Relaxed structures from a DFT study of Mn on In's site at the In core of the Lomer edge dislocation in InP (F-43m)

They can include metastable forms and reference structures, such as a clean host or a free molecule. Learned potentials proposed many of the starting structures, and made any amorphous part.

The defect in the dipole's cell (In279MnP280, charge +3, net moment 5 μB), relaxed in r2SCAN:
560
Lattice="20.6708 -20.9767 -2.0937 20.6722 20.9767 2.0832 0 0 16.707" pbc="T T T"
In 20.702 -18.764 -0.008
P 22.861 -17.254 -0.008
P 18.729 -17.214 -0.006
In 21.265 -12.777 -0.006
In 25.4 -12.8 -0.009
In 17.216 -12.665 -0.005
In 13.133 -12.467 -0.004
P 23.348 -11.265 -0.007
P 27.552 -11.34 -0.008
P 19.281 -11.206 -0.005
P 11.021 -11.114 -0.005
P 15.236 -11.119 -0.005
In 8.929 -6.971 -0.004
In 13.102 -6.972 -0.009
In 17.207 -6.854 -0.005
In 21.211 -6.75 -0.007
In 25.362 -6.736 -0.008
In 29.584 -6.645 -0.008
In 33.804 -6.644 -0.009
P 11.017 -5.601 -0.013
P 6.938 -5.451 -0.016
P 15.105 -5.463 -0.006
P 19.125 -5.235 -0.007
P 23.236 -5.227 -0.007
P 27.414 -5.174 -0.008
P 35.973 -5.173 -0.01
P 31.693 -5.057 -0.009
In 9.628 -1.165 -0.041
In 12.353 -1.111 -0.007
In 1.555 -0.766 -0.004
In 5.691 -0.846 -0.014
In 16.343 -0.839 -0.008
In 20.488 -0.765 -0.006
In 24.691 -0.737 -0.007
In 28.97 -0.651 -0.008
In 34.417 -0.65 -0.01
In 38.696 -0.738 -0.011
P 9.109 -2.655 1.996
P 12.927 -2.652 1.986
In 8.527 2.043 2.05
P 20.223 -20.204 2.082
In 19.005 -15.752 2.083
In 23.124 -15.78 2.082
P 21.11 -14.251 2.082
P 25.282 -14.31 2.081
P 17.119 -14.092 2.084
In 19.302 -9.765 2.084
In 23.369 -9.764 2.081
In 27.55 -9.789 2.081
In 11.02 -9.725 2.086
In 15.232 -9.727 2.082
P 8.913 -8.361 2.084
P 13.127 -8.36 2.081
P 17.268 -8.262 2.086
P 25.449 -8.254 2.081
P 21.314 -8.225 2.082
P 29.62 -8.199 2.08
In 11.017 -4.257 2.094
In 7.013 -4.054 2.072
In 15.024 -4.049 2.074
In 18.915 -3.777 2.082
In 23.024 -3.744 2.081
In 27.265 -3.663 2.081
In 36.122 -3.662 2.079
In 31.694 -3.509 2.08
P 5.252 -2.282 2.081
P 16.787 -2.281 2.08
P 20.88 -2.222 2.08
P 25.045 -2.207 2.081
P 38.34 -2.207 2.077
P 29.364 -2.117 2.081
P 34.022 -2.117 2.079
In 13.506 2.053 2.055
In 4.213 2.198 2.074
In 17.827 2.202 2.073
In 22.011 2.215 2.08
In 26.103 2.245 2.081
In 37.284 2.244 2.077
In 29.917 2.753 2.08
In 33.469 2.752 2.08
P 11.02 3.241 2.078
P 6.473 3.616 2.09
P 15.567 3.617 2.088
P 19.852 3.724 2.081
P 23.985 3.764 2.082
P 27.809 4.065 2.08
P 35.577 4.064 2.079
P 31.693 4.466 2.08
In 8.945 8.033 2.085
In 13.099 8.036 2.084
In 17.315 8.179 2.082
In 21.452 8.204 2.082
In 25.498 8.315 2.08
In 29.58 8.511 2.08
P 11.022 9.621 2.085
P 15.163 9.638 2.084
P 19.367 9.713 2.082
P 23.434 9.775 2.08
P 27.478 9.86 2.079
In 25.513 14.132 2.076
In 17.357 14.243 2.083
In 21.508 14.231 2.081
P 23.591 15.747 2.076
P 19.481 15.752 2.081
In 20.702 -18.764 4.173
P 22.861 -17.254 4.171
P 18.729 -17.214 4.171
In 21.265 -12.778 4.171
In 25.4 -12.8 4.171
In 17.215 -12.665 4.172
In 13.134 -12.469 4.173
P 23.347 -11.265 4.17
P 27.552 -11.34 4.169
P 19.282 -11.208 4.171
P 11.021 -11.118 4.173
P 15.235 -11.118 4.172
In 8.915 -6.979 4.174
In 13.122 -6.981 4.173
In 17.199 -6.843 4.172
In 21.21 -6.75 4.17
In 25.361 -6.736 4.169
In 29.583 -6.645 4.169
In 33.803 -6.645 4.168
P 11.02 -5.626 4.174
P 6.937 -5.443 4.174
P 15.1 -5.442 4.173
P 19.125 -5.233 4.171
P 23.235 -5.227 4.17
P 27.413 -5.174 4.169
P 35.972 -5.173 4.167
P 31.693 -5.058 4.168
In 9.074 -1.521 4.175
In 12.959 -1.528 4.173
In 1.54 -0.774 4.176
In 5.627 -0.841 4.175
In 16.407 -0.833 4.172
In 20.501 -0.772 4.171
In 24.693 -0.738 4.17
In 28.97 -0.651 4.169
In 34.416 -0.651 4.167
In 38.693 -0.738 4.166
P 7.941 0.662 4.175
P 14.092 0.658 4.173
P 3.721 0.771 4.175
P 18.318 0.771 4.171
P 22.489 0.773 4.17
P 26.701 0.827 4.17
P 36.684 0.827 4.166
P 30.576 1.373 4.168
P 32.809 1.373 4.168
In 11.021 4.846 4.173
In 6.661 5.123 4.175
In 15.381 5.127 4.172
In 19.59 5.2 4.171
In 23.709 5.227 4.17
In 27.693 5.496 4.168
In 35.692 5.495 4.167
In 31.692 5.816 4.168
P 8.92 6.462 4.174
P 13.122 6.463 4.173
P 17.431 6.668 4.172
P 21.605 6.728 4.17
P 25.594 6.887 4.169
P 29.587 7.125 4.168
P 33.799 7.124 4.167
In 11.023 11.186 4.173
In 15.167 11.191 4.172
In 19.347 11.215 4.171
In 23.414 11.217 4.169
In 27.478 11.252 4.168
P 17.266 12.724 4.171
P 25.446 12.72 4.168
P 13.095 12.778 4.173
P 21.401 12.754 4.169
In 19.692 17.234 4.171
In 23.799 17.198 4.168
P 21.834 18.755 4.168
P 20.227 -20.207 6.26
In 19.005 -15.752 6.26
In 23.124 -15.78 6.261
P 21.109 -14.251 6.26
P 25.285 -14.314 6.258
P 17.119 -14.092 6.261
In 19.302 -9.765 6.259
In 23.369 -9.764 6.258
In 27.55 -9.789 6.258
In 11.019 -9.725 6.261
In 15.232 -9.727 6.262
P 8.913 -8.361 6.264
P 13.127 -8.36 6.265
P 17.268 -8.262 6.257
P 25.449 -8.255 6.258
P 21.313 -8.224 6.259
P 29.62 -8.199 6.257
In 11.017 -4.257 6.254
In 7.012 -4.055 6.276
In 15.023 -4.049 6.272
In 18.915 -3.777 6.261
In 23.024 -3.744 6.259
In 27.265 -3.663 6.257
In 36.122 -3.663 6.256
In 31.694 -3.509 6.257
P 5.252 -2.282 6.269
P 16.787 -2.281 6.263
P 20.88 -2.222 6.261
P 25.045 -2.208 6.258
P 38.34 -2.207 6.255
P 29.364 -2.117 6.257
P 34.022 -2.117 6.256
In 8.527 2.043 6.299
In 13.506 2.053 6.29
In 4.213 2.198 6.276
In 17.828 2.203 6.27
In 22.011 2.215 6.26
In 26.103 2.246 6.258
In 37.283 2.245 6.255
In 29.917 2.753 6.257
In 33.469 2.752 6.257
P 11.02 3.241 6.269
P 6.473 3.617 6.259
P 15.567 3.617 6.257
P 19.852 3.724 6.26
P 23.985 3.764 6.259
P 27.809 4.066 6.257
P 35.576 4.065 6.256
P 31.693 4.466 6.257
In 8.945 8.033 6.263
In 13.099 8.036 6.262
In 17.315 8.18 6.261
In 21.451 8.203 6.259
In 25.497 8.314 6.258
In 29.578 8.51 6.257
P 11.021 9.621 6.262
P 15.163 9.639 6.26
P 19.367 9.713 6.26
P 23.433 9.773 6.258
P 27.477 9.86 6.258
In 25.512 14.132 6.258
In 17.355 14.242 6.26
In 21.504 14.227 6.259
P 23.587 15.743 6.259
P 19.479 15.751 6.259
P 9.108 -2.656 6.355
P 12.926 -2.651 6.361
In 20.704 -18.765 8.348
P 22.862 -17.258 8.348
P 18.73 -17.215 8.348
In 21.264 -12.777 8.348
In 25.4 -12.801 8.346
In 17.216 -12.665 8.349
P 23.348 -11.265 8.346
P 27.552 -11.341 8.346
P 19.281 -11.206 8.348
In 17.208 -6.855 8.349
In 21.211 -6.75 8.348
In 25.362 -6.736 8.346
In 29.584 -6.645 8.346
In 33.804 -6.644 8.345
P 19.125 -5.235 8.349
P 23.236 -5.227 8.347
P 27.414 -5.174 8.346
P 35.973 -5.173 8.344
P 31.693 -5.057 8.345
In 20.488 -0.765 8.348
In 24.691 -0.737 8.347
In 28.97 -0.651 8.346
In 34.417 -0.651 8.344
In 38.696 -0.738 8.343
P 18.294 0.746 8.348
P 22.486 0.77 8.347
P 26.7 0.826 8.346
P 36.686 0.826 8.343
P 30.576 1.373 8.345
P 32.809 1.373 8.345
In 19.592 5.203 8.348
In 23.709 5.227 8.347
In 27.693 5.496 8.346
In 35.692 5.495 8.345
In 31.692 5.816 8.345
P 17.429 6.664 8.349
P 21.606 6.729 8.348
P 25.595 6.887 8.346
P 29.587 7.125 8.346
P 33.799 7.124 8.345
In 15.166 11.191 8.349
In 19.348 11.216 8.349
In 23.414 11.217 8.347
In 27.478 11.252 8.347
P 17.266 12.724 8.349
P 25.446 12.72 8.348
P 13.095 12.778 8.35
P 21.401 12.755 8.349
In 19.692 17.233 8.348
In 23.798 17.198 8.349
P 21.833 18.755 8.35
In 13.133 -12.467 8.35
P 11.021 -11.114 8.351
P 15.236 -11.119 8.35
In 8.928 -6.971 8.352
In 13.102 -6.972 8.355
P 11.017 -5.601 8.361
P 15.105 -5.463 8.35
P 6.939 -5.45 8.366
In 9.627 -1.166 8.391
In 12.353 -1.11 8.355
In 1.555 -0.766 8.355
In 5.691 -0.845 8.364
In 16.343 -0.84 8.351
P 7.906 0.634 8.357
P 14.128 0.637 8.353
P 3.744 0.746 8.354
In 11.021 4.854 8.357
In 6.661 5.113 8.355
In 15.38 5.119 8.351
P 8.918 6.462 8.351
P 13.125 6.465 8.35
In 11.022 11.185 8.351
P 12.927 -2.658 10.338
P 20.24 -20.211 10.436
In 19.006 -15.752 10.436
In 23.125 -15.781 10.435
P 21.11 -14.252 10.435
P 25.283 -14.311 10.435
P 17.119 -14.093 10.437
In 19.302 -9.764 10.437
In 23.369 -9.764 10.435
In 27.55 -9.789 10.434
In 11.018 -9.722 10.441
In 15.232 -9.726 10.438
P 8.914 -8.356 10.442
P 13.127 -8.36 10.441
P 17.268 -8.262 10.44
P 25.449 -8.254 10.435
P 21.314 -8.225 10.436
P 29.62 -8.199 10.434
In 7.072 -4.005 10.433
In 15.019 -4.049 10.431
In 18.913 -3.776 10.437
In 23.023 -3.744 10.435
In 27.265 -3.663 10.434
In 36.125 -3.662 10.433
In 31.695 -3.508 10.433
P 9.117 -2.57 10.443
P 16.784 -2.281 10.437
P 20.879 -2.221 10.434
P 25.045 -2.207 10.435
P 38.344 -2.207 10.432
P 29.364 -2.117 10.434
P 34.024 -2.117 10.433
In 13.496 2.057 10.415
In 4.216 2.193 10.442
In 17.826 2.202 10.428
In 22.011 2.215 10.434
In 26.103 2.245 10.435
In 37.284 2.244 10.431
In 29.917 2.752 10.434
In 33.469 2.752 10.433
P 11.017 3.238 10.434
P 6.472 3.612 10.444
P 15.565 3.614 10.443
P 19.851 3.723 10.435
P 23.984 3.764 10.435
P 27.809 4.065 10.434
P 35.577 4.064 10.433
P 31.693 4.466 10.433
In 8.945 8.032 10.441
In 13.1 8.036 10.439
In 17.315 8.179 10.437
In 21.452 8.204 10.437
In 25.498 8.315 10.435
In 29.579 8.511 10.434
P 11.021 9.621 10.439
P 15.163 9.639 10.438
P 19.367 9.713 10.437
P 23.434 9.775 10.437
P 27.478 9.86 10.436
In 25.513 14.132 10.44
In 17.357 14.243 10.438
In 21.508 14.231 10.438
P 23.591 15.747 10.441
P 19.48 15.752 10.438
In 10.971 -4.214 10.453
P 5.266 -2.275 10.453
In 8.511 2.016 10.456
In 20.704 -18.765 12.523
P 22.862 -17.258 12.523
P 18.73 -17.215 12.524
In 21.265 -12.778 12.523
In 25.4 -12.801 12.523
In 17.216 -12.665 12.525
In 13.134 -12.468 12.526
P 23.348 -11.266 12.524
P 27.552 -11.341 12.522
P 19.282 -11.208 12.525
P 11.021 -11.118 12.527
P 15.236 -11.119 12.526
In 8.917 -6.96 12.528
In 13.109 -6.968 12.527
In 17.199 -6.844 12.526
In 21.21 -6.75 12.524
In 25.361 -6.736 12.523
In 29.584 -6.645 12.522
In 33.805 -6.644 12.521
P 11.02 -5.605 12.527
P 6.947 -5.418 12.527
P 15.101 -5.446 12.526
P 19.125 -5.233 12.525
P 23.235 -5.227 12.524
P 27.414 -5.174 12.522
P 35.974 -5.173 12.521
P 31.694 -5.057 12.522
Mn 9.216 -1.488 12.531
In 12.907 -1.529 12.526
In 1.575 -0.767 12.529
In 5.755 -0.81 12.528
In 16.387 -0.83 12.525
In 20.495 -0.771 12.524
In 24.691 -0.737 12.523
In 28.97 -0.651 12.522
In 34.42 -0.65 12.521
In 38.704 -0.737 12.52
P 8.067 0.569 12.528
P 14.07 0.65 12.526
P 3.773 0.742 12.529
P 18.308 0.767 12.525
P 22.486 0.772 12.524
P 26.7 0.826 12.523
P 36.69 0.824 12.52
P 30.577 1.373 12.522
P 32.81 1.372 12.522
In 11.025 4.842 12.527
In 6.659 5.116 12.528
In 15.381 5.126 12.526
In 19.59 5.2 12.524
In 23.709 5.227 12.524
In 27.693 5.496 12.522
In 35.692 5.494 12.521
In 31.693 5.815 12.522
P 8.92 6.457 12.528
P 13.123 6.464 12.527
P 17.432 6.667 12.525
P 21.605 6.727 12.524
P 25.595 6.886 12.523
P 29.587 7.124 12.522
P 33.799 7.124 12.521
In 11.023 11.185 12.527
In 15.167 11.191 12.526
In 19.349 11.216 12.525
In 23.417 11.22 12.525
In 27.481 11.255 12.524
P 17.267 12.724 12.526
P 25.448 12.722 12.53
P 13.095 12.778 12.527
P 21.402 12.755 12.525
In 19.7 17.237 12.526
In 23.819 17.211 12.528
P 21.842 18.756 12.525
P 20.227 -20.207 14.612
In 19.006 -15.752 14.612
In 23.124 -15.78 14.61
P 21.11 -14.251 14.612
P 25.285 -14.314 14.612
P 17.119 -14.093 14.614
In 19.302 -9.765 14.612
In 23.369 -9.764 14.611
In 27.551 -9.789 14.61
In 11.018 -9.723 14.613
In 15.232 -9.726 14.614
P 8.914 -8.356 14.613
P 13.127 -8.36 14.612
P 17.269 -8.263 14.611
P 25.45 -8.255 14.611
P 21.314 -8.225 14.612
P 29.62 -8.199 14.61
In 10.969 -4.215 14.601
In 7.068 -4.008 14.623
In 15.017 -4.049 14.621
In 18.912 -3.775 14.613
In 23.023 -3.744 14.612
In 27.265 -3.663 14.611
In 36.125 -3.662 14.609
In 31.695 -3.508 14.61
P 9.113 -2.572 14.617
P 5.266 -2.275 14.603
P 16.783 -2.281 14.614
P 20.878 -2.222 14.614
P 25.044 -2.208 14.612
P 38.344 -2.207 14.607
P 29.364 -2.117 14.611
P 34.024 -2.117 14.609
In 8.51 2.015 14.6
In 13.496 2.057 14.637
In 4.216 2.193 14.615
In 17.826 2.202 14.621
In 22.011 2.215 14.613
In 26.103 2.245 14.612
In 37.284 2.244 14.608
In 29.917 2.752 14.61
In 33.469 2.752 14.61
P 11.016 3.238 14.62
P 6.472 3.612 14.613
P 15.565 3.614 14.609
P 19.851 3.723 14.613
P 23.984 3.763 14.612
P 27.809 4.065 14.611
P 35.577 4.064 14.609
P 31.693 4.466 14.61
In 8.945 8.031 14.614
In 13.1 8.036 14.614
In 17.315 8.18 14.614
In 21.451 8.203 14.612
In 25.499 8.315 14.611
In 29.578 8.509 14.611
P 11.021 9.621 14.615
P 15.164 9.639 14.614
P 19.367 9.713 14.614
P 23.434 9.773 14.611
P 27.478 9.86 14.611
In 17.359 14.244 14.614
In 21.512 14.233 14.612
In 25.532 14.152 14.611
P 23.594 15.748 14.612
P 19.483 15.752 14.613
P 12.924 -2.657 14.714
P 7.905 0.634 16.699
P 14.127 0.637 16.7
P 3.744 0.746 16.704
P 18.293 0.746 16.701
P 22.486 0.77 16.7
P 26.7 0.826 16.7
P 36.686 0.826 16.696
P 30.576 1.373 16.699
P 32.809 1.373 16.698
In 11.021 4.854 16.697
In 6.661 5.113 16.701
In 15.38 5.119 16.7
In 19.591 5.202 16.701
In 23.71 5.227 16.7
In 27.694 5.496 16.699
In 35.692 5.494 16.698
In 31.693 5.815 16.699
P 8.918 6.462 16.704
P 13.125 6.464 16.703
P 17.429 6.664 16.702
P 21.606 6.728 16.701
P 25.595 6.886 16.699
P 29.587 7.124 16.699
P 33.799 7.124 16.698
In 11.023 11.186 16.703
In 15.167 11.191 16.702
In 19.349 11.216 16.701
In 23.417 11.219 16.698
In 27.481 11.255 16.699
P 17.267 12.724 16.702
P 25.448 12.722 16.693
P 13.095 12.778 16.703
P 21.403 12.755 16.7
In 19.7 17.237 16.7
In 23.818 17.211 16.697
P 21.842 18.756 16.699
